{"compound": "TaMn", "system": "(110) film, about 13 Å thick, with Fe for the outermost Mn", "method": "DFT (PBEsol)", "electronic density of states near the Fermi level (within about 0.2 eV) [states/eV per atom]": 0.609}
{"compound": "La5NS4", "space_group": "R-3m", "system": "(11-20) face, film thickness 6.0 Å", "method": "DFT (r2SCAN)", "electronic density of states near the Fermi level (within about 0.2 eV) [states/eV per atom]": 0.512}
{"compound": "Ti5Ir6Zn", "space_group": "Immm", "system": "(001) surface, 18.5 Å film", "method": "optPBE-vdW", "electronic density of states near the Fermi level (within about 0.2 eV) [states/eV per atom]": 0.811}
{"compound": "Ti2TaMo6", "space_group": "C2/m", "method": "r²SCAN+SOC", "electronic density of states near the Fermi level (within about 0.2 eV) [states/eV per atom]": 0.834}
{"compound": "LaNi2Ga", "space_group": "R-3m", "system": "(11-20) face, film thickness 12.4 Å", "method": "DFT (PBEsol)", "electronic density of states near the Fermi level (within about 0.2 eV) [states/eV per atom]": 0.689}
{"compound": "HfZrAg2", "space_group": "P4mm", "system": "(110) surface, 9.7 Å film", "method": "hybrid DFT (HSE06)", "electronic density of states near the Fermi level (within about 0.2 eV) [states/eV per atom]": 0.490}
{"compound": "Ag4Cu", "space_group": "P4/mmm", "system": "(110) face, film thickness 8.1 Å", "method": "r²SCAN+D3(BJ)", "remark": "doubtful", "electronic density of states near the Fermi level (within about 0.2 eV) [states/eV per atom]": 0.250}
{"compound": "Ti3MoRh2", "space_group": "P4/mmm", "system": "(110) surface, 4.4 Å film", "method": "DFT (r2SCAN)", "remark": "doubtful", "electronic density of states near the Fermi level (within about 0.2 eV) [states/eV per atom]": 1.095}
{"compound": "Ni4InSn6", "space_group": "I-42m", "system": "(001) surface, 9.4 Å film", "method": "hybrid DFT (HSE06)", "electronic density of states near the Fermi level (within about 0.2 eV) [states/eV per atom]": 0.453}
{"compound": "PtNb2Te6", "space_group": "C2/m", "system": "sheet, 1 layer", "method": "DFT (r2SCAN)", "electronic density of states near the Fermi level (within about 0.2 eV) [states/eV per atom]": 0.225}
{"compound": "Ni2GaGe2", "space_group": "Pmmn", "method": "DFT-LDA", "electronic density of states near the Fermi level (within about 0.2 eV) [states/eV per atom]": 0.372}
{"compound": "Ir3Pt", "space_group": "R-3m", "system": "(11-20) face, film thickness 4.1 Å", "method": "r²SCAN+rVV10", "electronic density of states near the Fermi level (within about 0.2 eV) [states/eV per atom]": 1.933}
{"compound": "Mg2PdAl", "space_group": "P63/mmc", "system": "(0001) surface, 12.9 Å film", "method": "BLYP", "remark": "doubtful", "electronic density of states near the Fermi level (within about 0.2 eV) [states/eV per atom]": 0.353}
{"compound": "TaPt2", "space_group": "I4/mmm", "system": "(001) surface, 12.6 Å film", "method": "DFT (PBEsol)", "electronic density of states near the Fermi level (within about 0.2 eV) [states/eV per atom]": 0.571}
{"compound": "Pd4Ag3", "space_group": "I4/mmm", "system": "(101) face, film thickness 8.3 Å", "method": "rev-vdW-DF2", "electronic density of states near the Fermi level (within about 0.2 eV) [states/eV per atom]": 0.939}
{"compound": "ZrAg4", "space_group": "Immm", "system": "(001) face, film thickness 7.3 Å", "method": "vdW-DF-cx", "electronic density of states near the Fermi level (within about 0.2 eV) [states/eV per atom]": 0.473}